Formula & Symmetry & Theory & Spin moment of V [μB] \\
\hline
VCl₃ & R3̄, No. 148 & r²SCAN & 1.74 \\